Computed values

I-doped ZnO (P63mc, 6.25% of O sites substituted, 2.6×10²¹ cm⁻³) (periodic array of neutral dopants, at the undoped r2SCAN lattice, no spin-orbit coupling) was studied in r²SCAN (remark: not checked against measurements), where its Fermi velocity relative to that of the undoped band, corrected for supercell zone folding equals 0.97, its unfolded spectral weight at the Fermi level equals 71 %, its fraction of the band's weight on iodine at the Fermi surface equals 1.8 % and its replaced-atom character of the undoped band at the Fermi surface equals 3.7 %.

Within HSE06 on r²SCAN geometries, an O atom (bonded to 3 In and 1 Ga at 1.90 to 2.31 Å) in non-crystalline In–Ga–Zn oxide with [In]:[Ga]:[Zn] = 4:1:1 (defect-free, quenched sample 4) (remark: such values missed their lab check; a learned potential made the glass) is found to have a C_Q (e²qQ/h) of ¹⁷O of 2.40 MHz.

Within r²SCAN-D4//ωB97X-D3(BJ), the gas-phase reaction e + Mo(PF3)5 → PF3⁺ + Mo(PF3)4 + 2e (remark: not checked against measurements) is found to have a thermochemical reaction threshold ΔE(0 K) of 12.73 eV.

Within CCSD(T)//ωB97X-D3(BJ), the gas-phase dissociative ionization e⁻ + BuPO3H2 → nBu⁺ (rearranged) + PO(OH)2 + 2 e⁻ (parent molecule: butylphosphonic acid) (remark: not checked against measurements) is found to have a thermochemical reaction threshold ΔE(0 K) of 11.09 eV.